Computed values

## YAG (Y$_{3}$Al$_{5}$O$_{12}$) [No. 230], $\mathrm{Ru_{Y}}$
DD-RSH-CAM results
remark: less sure for a partly filled d or f shell; the carriers may be the host's own; a charge may not be stable; the host's gap may be too wide
(3+/2+) thermodynamic transition level above the valence band edge: 0.79 eV
(3+/2+) thermodynamic transition level below the conduction band edge: 7.30 eV
(2-/3-) thermodynamic transition level above the valence band edge: 7.46 eV
(2-/3-) thermodynamic transition level below the conduction band edge: 0.63 eV

## the reaction Si2H6* → SiH3SiH2* + H* on Si-terminated C49-TiSi2(021) (axes a < c < b)
harmonic transition-state theory on optB88-vdW//rev-vdW-DF2 results
remark: the same calculation in rev-vdW-DF2 missed its lab check on barriers
log10(k$_{f}$/s⁻¹) at 200 °C: 11.7
log10(k$_{f}$/s⁻¹) at 300 °C: 11.9
log10(k$_{f}$/s⁻¹) at 400 °C: 12.0
log10 of the reverse rate constant in s⁻¹ at 300 °C, per site at unit coverages: 4.3
log10 of the fraction of gas-phase collisions with the surface that lead to reaction at 300 °C: -1.0

## amorphous In-Zn-O with In:Zn = 1:5, O atom (neighbours Zn at 1.99 Å (which has 4 O), Zn at 2.00 Å (3 O), Zn at 2.01 Å (4 O), Zn at 2.15 Å (4 O); 2.68 Å from the defect) at an O vacancy (charge +1; the missing O was bonded to 4 Zn; nearest metals Zn at 1.8 Å, Zn at 2.1 Å, Zn at 2.3 Å, Zn at 2.6 Å and Zn at 3.6 Å)
LAK on r²SCAN geometries results
remark: a learned potential made the glass; it may ionize in a larger cell; this form is never the stable one in HSE06
atomic s spin population ρ$_{s}$ in the PAW sphere: 0.005 electrons
p-orbital spin population in the atom's PAW sphere: 0.041 electrons

## the gas-phase dissociative electron attachment e⁻ + MoCp2Br2 → MoCp2Br⁻ + Br
B2GP-PLYP-D3(BJ)//ωB97X-D3(BJ) results
remark: not checked against measurements
thermochemical onset at 0 K: 1.35 eV